DFT results

Crystal & Space group & System & Method & Remark & Surface energy [J/m2] \\
\hline
L10 CoPt(110) slab & - & 5.6 Å film & MEAM (force field) & - & 2.4 \\
KNa2AsO4 & I-42m & (100) surface, 5.7 Å film & r2SCAN+D3(BJ)-ATM & doubtful: it includes the strain energy of another functional's geometry & 0.6 \\